Computed values

Q: What does PBE give for InGaAlN3 (space group P3m1)?
A: The unit cell dimension a is 3.294 Å, the lattice constant c is 8.146 Å, the ρ is 5.502 g cm⁻³, the mean nearest-neighbor separation is 1.958 Å and the closest atom–atom distance is 1.894 Å.